{"formula": "BiRuV", "sg": "F4̄3m", "xc": "r2SCAN meta-GGA", "electron effective mass [m₀]": 0.57}
{"formula": "Na₂S₃SeTa₂", "sg": "P3m1", "xc": "DFT (PBEsol)", "electron effective mass [m₀]": 0.48}
{"formula": "Al₄GaP₅", "sg": "Imm2", "xc": "r2SCAN meta-GGA", "remark": "doubtful", "electron effective mass [m₀]": 0.33}
{"formula": "Cs₃Li₂P₂Rb", "sg": "Pm", "xc": "DFT (PBEsol)", "electron effective mass [m₀]": 0.22}